Computed values

r2SCAN+rVV10 predicts that SnCdSeTe [P63mc, hexagonal] has a formation energy of -0.34 eV/atom. DFT (PBEsol) gives LaFe2Pb [P63/mmc] a formation energy of 0.13 eV/atom. r2SCAN meta-GGA predicts that InGaCdO4 (indium gallium cadmium oxide) [R3m, rhombohedral] has a formation energy of -1.72 eV/atom. r2SCAN meta-GGA gives Mg2Ge2S3Se [C2/m, monoclinic] (remark: doubtful: it includes the strain energy of another functional's geometry) a formation energy of -0.88 eV/atom. SevenNet-l3i5 (machine-learned potential) predicts that Nb2WMo [Fm-3m] has a formation energy of -0.10 eV/atom. MACE-MPA-0 (machine-learned potential) predicts that USbS [I4/mmm, tetragonal] has a formation energy of -0.85 eV/atom. DFT (PBEsol) gives SrAuS2 (strontium gold sulfide) [C2/m, monoclinic] a formation energy of -1.10 eV/atom. HSE06 hybrid DFT predicts that CuAgB2S4 [I-4, tetragonal] has a formation energy of -0.36 eV/atom. r2SCAN meta-GGA predicts that SrCu2SbF8 [P-1, triclinic] has a formation energy of -2.49 eV/atom. SevenNet-l3i5 (machine-learned potential) gives K3MgZn2P3O12 [C2, monoclinic] a formation energy of -2.24 eV/atom. MS0 predicts that In3AlN2As2 [P3m1, trigonal] has a formation energy of 0.05 eV/atom. r2SCAN meta-GGA predicts that NiGe3S4 [Pmmm, orthorhombic] (remark: doubtful: it includes the strain energy of another functional's geometry) has a formation energy of -0.18 eV/atom. PET-OMAD-S (machine-learned potential) gives W3SiC [Cmcm] a formation energy of -0.08 eV/atom. RPA@r2SCAN gives intermetallic Sc2RuNi [Fm-3m, cubic] a formation energy of -0.58 eV/atom. MS2 gives Ca2TiBiO6 (calcium titanium bismuth oxide) [R3, rhombohedral] (remark: doubtful: it includes the strain energy of another functional's geometry) a formation energy of -2.60 eV/atom. DFT (PBEsol) gives intermetallic Y3Co7Ru2 [R-3m, rhombohedral] a formation energy of -0.13 eV/atom. DFT (PBEsol) predicts that BaSrHgSi [F-43m] has a formation energy of -0.44 eV/atom. PBEsol+D3(BJ) predicts that AgAl3As2Se2 [P-4m2, tetragonal] (remark: doubtful: it includes the strain energy of another functional's geometry) has a formation energy of -0.41 eV/atom. HSE06 hybrid DFT predicts that IrB2 (iridium boride) [Pmmn, orthorhombic] (remark: doubtful: it includes the strain energy of another functional's geometry) has a formation energy of -0.15 eV/atom. PET-MAD-S 1.6 (machine-learned potential) predicts that Na5HF4 [C2/m, monoclinic] has a formation energy of -2.43 eV/atom. DFT (PBEsol) predicts that TiNiGe4 (titanium nickel germanide) [F222, orthorhombic] has a formation energy of -0.16 eV/atom. DFT-LDA predicts that intermetallic AuPd2In2 [I4mm, tetragonal] (remark: doubtful: it includes the strain energy of another functional's geometry) has a formation energy of -0.22 eV/atom. DFT-LDA predicts that Ga5ScN6 (gallium scandium nitride) [Pmm2, orthorhombic] (remark: doubtful: it includes the strain energy of another functional's geometry) has a formation energy of -0.87 eV/atom. PET-OMAD-S (machine-learned potential) gives Ga3In3P2Sb4 [Cm, monoclinic] a formation energy of -0.11 eV/atom.